Cu$_{2}$Pt$_{3}$ in R$\bar{3}$m, 16 GPa by optB86b-vdW → volume per atom 13 Å3/atom